Calculated properties

Crystal & Symmetry & Case & Functional & Remark & γ$_{surf}$ [J m-2] \\
\hline
orthorhombic Cd$_{2}$ZnTe$_{3}$(1 0 0) surface & #44 & 8.9-Å-thick slab & LDA+U & doubtful: it includes the strain energy of another functional's geometry & 0.4 \\
tetragonal LuNi$_{2}$Ge$_{2}$(1 0 0) surface & #139 & 6.0-Å-thick slab & DFT (r2SCAN) & - & 1.7 \\
Lu4S5O & C2 & (100) surface, 14.7 Å film & DFT (PBEsol) & - & 0.7 \\
TiTaC & Imma & (110) surface, 8.7 Å film & DFT (r2SCAN) & doubtful: it includes the strain energy of another functional's geometry & 2.2 \\
ScCuS2 & P3m1 & (11-20) surface, 5.6 Å film & DFT (PBEsol) & - & 0.8 \\
epsilon-Ti$_{2}$N(0 0 1) surface & - & 4.5-Å-thick slab & DFT (PBEsol) & - & 2.9 \\
O3-lithium cobalt oxide (11$\bar{2}$0) & - & 4.2 Å film & RPBE & - & 1.9 \\
tetragonal MnCo$_{2}$Pd(1 1 0) surface & #99 & 7.8-Å-thick slab & DFT (r2SCAN) & doubtful: it includes the strain energy of another functional's geometry & 1.9 \\
tetragonal InGa$_{2}$Sb$_{3}$(1 0 0) surface & #119 & 8.9-Å-thick slab & DFT (r2SCAN) & - & 0.5 \\
rhombohedral PtAu(10$\bar{1}$0) surface & #166 & 5.8-Å-thick slab & EAM (force field) & - & 0.9 \\
Ga2Al3P2As3 & Imm2 & (100) surface, 4.0 Å film & PBE+D3(BJ) & doubtful: it includes the strain energy of another functional's geometry & 0.8 \\
orthorhombic SrMgO$_{2}$(0 0 1) surface & #62 & 5.4-Å-thick slab & rigid-ion Morse (force field) & - & 1.1 \\
monoclinic CoNiSi$_{4}$(1 0 0) surface & #12 & 12.4-Å-thick slab & PET-OMAD-S (machine-learned potential) & - & 1.5 \\
TiGeO4 & P21/c & (001) surface, 9.8 Å film & TPSS & doubtful: it includes the strain energy of another functional's geometry & 1.1 \\
KSbS2 & C2/c & (001) surface, 5.9 Å film & DFT (r2SCAN) & doubtful: it includes the strain energy of another functional's geometry & 0.2 \\
PdTe2 & Pa-3 & (111) surface, 3.8 Å film & DFT (r2SCAN) & - & 0.6 \\